Calculated properties

ordered In0.125Al0.875N [Cm], B replacing N (B_N), chemically ordered alloy, 2a site, 4 Al neighbors, mean bond length 1.94 Å by DD-RSH-CAM -> minimum B–N interatomic distance in charge state +4 1.48 Å, B off-site displacement, q = +4 1.89 Å, minimum B–Al interatomic distance in charge state +1 2.20 Å, B off-site displacement, q = +1 0.07 Å, minimum B–Al interatomic distance in charge state 0 2.11 Å, B off-site displacement, q = 0 0.01 Å